Calculated properties

Crystal	Space group	Method	Remark	Mixing enthalpy with respect to P-3m1 Rb2NaIrBr6 and P-3m1 K2NaIrBr6 [meV/atom]
KRbNaIrBr6	Cm	LDA	doubtful: it includes the strain energy of another functional's geometry	0.243